Calculated properties

When the boron–cesium neutral-atom pair in isolation (interaction energy as a fraction of the bare internuclear repulsion, lowest state identified) is calculated with scalar-relativistic r2SCAN (remark: not checked against measurements), the screening function (2 Å apart) is 0.000177, the screening function (2.2 Å apart) is -0.000329 and the screening function (2.4 Å apart) is -0.000645. When tetrakis(dimethylamido)hafnium adsorbed on a full inhibitor layer of bis(dimethylamino)dimethylsilane (bound by SiMe2(NMe2)2 + 2 H* → SiC4H13N* + C2H7N; 2.0 per nm²), less one molecule per cell, on OH-terminated a-WO3 (4.1 OH/nm²) as a model for tungsten native oxide (supercell area of 1.46 nm²) is calculated with r2SCAN+rVV10 (remark: not checked against measurements; one patch of a glass that a learned potential made), the molecular adsorption energy (negative if bound) is -0.95 eV. When GaN (wurtzite), Lu content 8.33% of cation sites ((0001) layer biaxially strained by +2%, one Ga44Lu4N48 quasirandom cell, no configurational averaging) is calculated with HSE06 on r2SCAN+rVV10 geometries (remark: this method missed its lab check), the theoretical band gap (counting any defect levels) is 2.96 eV. When the complex formed by silicon incorporated on the hafnium sublattice and an oxygen monovacancy in baddeleyite-type hafnium oxide (defect charge -1, S = 1/2, O position (3 × Hf, d_avg = 2.08 Å), ~C1 point symmetry) is calculated with DD-PBE0 on HSE06 geometries, the net spin on all the Hf atoms is 0.22 electrons, the net spin on all the O atoms is 0.27 electrons and the net spin on all the Si atoms is 0.51 electrons. We ran r2SCAN-D4//rev-vdW-DF2 on gaseous Al2(OtBu)6 in the saturated vapor over solid Al2(OtBu)6 (molecular crystal, space group P-1, 1 formula unit per primitive cell, hypothetical packing copied from the In analogue, an ordered model of a disordered crystal) (remark: the same calculation in rev-vdW-DF2 missed its lab check on differences between like compounds; melting and decomposition are ignored; this method overstates metal-organics' vapor pressures, on average over tenfold) and found that its mole fraction (at the temperature where the vapor pressure is 1 Torr) is 1. When the reaction N-H* + HfCp(NMe2)3 → N-Hf(C5H5)(NMe2)2* + HNMe2 (HfCp(NMe2)3 = (cyclopentadienyl)tris(dimethylamido)hafnium) at a full inhibitor layer of acetic acid (bound by AcOH + NH2* → C2H3O2* + NH3; 4.3 per nm²) on amorphous Si3N4 with surface densities of 4.3 NH2 and 4.3 NH per nm² (supercell area of 1.16 nm²) is calculated with ωB97M-V//r2SCAN+rVV10 (remark: not checked against measurements; its edge-sharing tetrahedra may be unusually reactive; one patch of a glass that a learned potential made; the slab has a lower form), the reaction energy (from the separated reactants to the separated products) is 0.04 eV. We ran HSE on the hydrogen interstitial in zinc-blende ZnS (F-43m) (lowest formation energy configuration for each q) (remark: not checked against measurements) and found that its relaxation volume (charge +1, Fermi level at the valence band top) is 14.3 Å³, its relaxation volume (charge +1, Fermi level at the conduction band bottom) is 24.4 Å³, its slope of the formation energy with tensile biaxial strain in the (001) plane (charge +1, Fermi level at the valence band top) is -55 meV/%, its slope of the formation energy with tensile strain under uniaxial stress along [110] (charge +1, Fermi level at the valence band top, minimum over orientations) is -38 meV/% and its slope of the formation energy with tensile strain under uniaxial stress along [110] (charge +1, Fermi level at the valence band top, maximum over orientations) is -18 meV/%. When the gas-phase oxidative addition RhCp(CO) + CH3OH → RhH(CH3O)Cp(CO) is calculated with ωB97X-D3(BJ), the O-H distance (broken bond, in the product) is 2.48 Å, the O-H Mayer bond order (broken bond, in the product) is 0.00, the Rh-O distance (new bond in the product) is 1.99 Å, the Rh-O Mayer bond order (new bond in the product) is 0.72, the Rh-H distance (new bond in the product) is 1.54 Å and the Rh-H Mayer bond order (new bond in the product) is 0.87.